First-principles data

formula & space group & case & functional & remark & result \\
\hline
complex of RhH(PF3)2 with SiCl(CH3)3 formed when RhCl(PF3)2 and SiH(CH3)3 exchange ligands in the gas phase & - & spin multiplicity 1 & ωB97M-V//ωB97X-D3(BJ) & not checked against measurements & enthalpy at 298 K relative to the separated reactants -113.3 kJ/mol \\
WO3 with an amorphous structure & - & reaction W-O + H2 → W-H + H-O of one molecule with one W-O bond, a single typical 2.02 Å bond between the attacked W (bound to 5 O) and the leaving O (bound to 2 W, bond angle 170°) & r2SCAN+rVV10 & this method missed its lab check on reaction energies; a learned potential made the glass; other bonds change too; its cells are open ones, with large voids; the search is unsure in glasses with a metal; reducing the cations instead may be far more favourable; the attacked bond doesn't fully break & free energy of reaction (each gas at 1 bar, 25 °C) 1.12 eV; free energy of reaction (each gas at 1 bar, 400 °C) 1.61 eV; free energy of reaction (each gas at 1 bar, 900 °C) 2.27 eV \\
m-HfO2 & - & defect pair of silicon on the hafnium site and niobium on the hafnium site, charge -2, spin 1/2, about C1 symmetry, nucleus: O with 1 Si at 1.70 Å and 2 Hf at 2.11 to 2.15 Å, 4.55 Å from the atom with the most spin & DD-PBE0 on HSE06 geometries & may be spin-contaminated & isotropic ¹⁷O hyperfine coupling a 29.5 MHz; axial ¹⁷O hyperfine coupling b (A∥ = a + 2b) 7.75 MHz; quadrupole coupling eQVzz/h of ¹⁷O 2.47 MHz; net spin on the atom (in its Voronoi cell) -0.043 electrons \\
carbon on the oxygen site with added hydrogen near the interface of a-HfO2 on a-InGaZn4O7 & - & depth in a-InGaZn4O7 = 6.2 Å, relative to interface 1 & r²SCAN & one site in one model; one charge is only metastable; includes a wider rearrangement of the stack; an unsure charge correction; the same calculation in HSE06 missed its lab check & transition level above valence band of amorphous InGaZn4O7 (+5/+4) 2.89 eV \\
adsorbate-free Cu (111) facet & - & C atom (in C5O5W; bonded to O and W; one of 3 alike) of the adsorbed product of the step W(CO)6 → W(CO)5* + CO*, 1.14 nm⁻² coverage & r2SCAN ΔSCF on r2SCAN+rVV10 geometries & its lab check passed, but had no case like this; the product may have lower forms & core-level C 1s binding energy (from the Fermi level, calibrated to one measured line) 286.01 eV \\
bare (111)-oriented Ir & - & band of the Mo-Cl stretch of Cl bonded to Mo (one mode per cell) at the reacting site after the step MoO2Cl2 → MoOCl2* + O*, slab model with a cell area of 1.0 nm² & rev-vdW-DF2 & not checked against measurements; the product may have lower forms & infrared intensity (per cell, field normal to the surface) 33 km/mol \\
ZrSiO4 & I41/amd & defect pair of a missing silicon atom and a missing oxygen atom, charge -1, spin 1/2, about C1 symmetry, nucleus: Zr with 8 O at 2.00 to 2.40 Å, 2.15 Å from the atom with the most spin & HSE06 & this charge is never the stable one & quadrupole coupling eQVzz/h of ⁹¹Zr 15.0 MHz; field-gradient asymmetry η 0.29; net spin on the atom (in its Voronoi cell) -0.006 electrons; net p spin on the atom (in its PAW sphere) 0.001 electrons; net d spin on the atom (in its PAW sphere) -0.006 electrons \\
wurtzite ZnO(0001) with a bridging hydroxyl coverage of 5.6 OH/nm² & - & reaction OH* + H2S → SH* + H2O (surface group's replacement), 1.08 nm² simulation cell & RPBE//r2SCAN+rVV10 & not checked against measurements; the polar slab has an unscreened field; the product isn't quite the equation's & reaction energy (from the separated reactants to the adsorbed products, before desorption) -1.27 eV \\